Calculated properties

[r2SCAN+rVV10] bare W(110), reaction Hf(NMe2)4 → C8H23HfN4* + H* (by C-H scission; Hf(NMe2)4 = tetrakis(dimethylamido)hafnium) at a full inhibitor layer of tris(dimethylamino)(methyl)silane (bound by SiMe(NMe2)3 → SiC5H15N2* + C2H6N*; 1.3 per nm²), 1.48 nm² cell (remark: an unconfirmed saddle; the inhibitors move aside, over an unknown barrier): Bader charge on the reacting W atom in the transition state = 0.10 e, Bader charge on the reacting C atom in the transition state = 0.45 e, Bader charge on the reacting H atom in the transition state = -0.31 e
[transition-state theory on optB88-vdW//r2SCAN+rVV10] amorphous Al2O3 with 7.2 OH per nm², reaction O-[C6H12BO2]* + MoO2Cl2 → O-MoOCl2(O[C6H12BO2])* at a full inhibitor layer of pinacolborane (bound by HBpin + H* → BC6H12O2* + H2; 2.7 per nm²), less one molecule per cell,, 1.11 nm² cell, gas at 10 Pa (remark: not checked against measurements; one patch of a glass that a learned potential made; the product can fall back, so it assumes a further step that takes 1 s; the slab has a lower form; with estimated vibrations): log10(r_net / s⁻¹) per site at 250 °C, competing reactions neglected = -11.3, log10(r_net / s⁻¹) per site at 400 °C, competing reactions neglected = -11.9, log10(r_net / s⁻¹) per site at 550 °C, competing reactions neglected = -12.4
[rev-vdW-DF2//r2SCAN+rVV10] amorphous HfO2 surface bearing 6.7 OH groups per nm², reaction Mo(cht)(CO)3 → Mo(cht)(CO)2* + CO (Mo(cht)(CO)3 = tricarbonyl(cycloheptatriene)molybdenum), in-plane cell area 1.19 nm² (remark: r2SCAN+rVV10 missed its lab check on barriers; one patch of a glass that a learned potential made; the saddle may be that of another motion): surface reaction barrier starting from the adsorbed state = 1.82 eV, transition-state energy referenced to the reactants at infinite separation = 0.83 eV
[transition-state theory on optB88-vdW//r2SCAN+rVV10] bare Cu(111), reaction HfI4 → HfI3* + I* at a full inhibitor layer of butylphosphonic acid (bound by BuPO3H2 → PC4H10O3* + ½ H2; 5.4 per nm²), less one molecule per cell,, 1.48 nm² cell, gas at 10 Pa (remark: not checked against measurements; a lower path may exist; from a constrained structure, not a true saddle; the inhibitors move aside, over an unknown barrier; the reference layer relaxed to a lower form; the top may be a constrained point on the way into the layer; with estimated vibrations): log10 of the surface reaction rate constant relative to the adsorbed state, k in s⁻¹, T = 250 °C = -11.5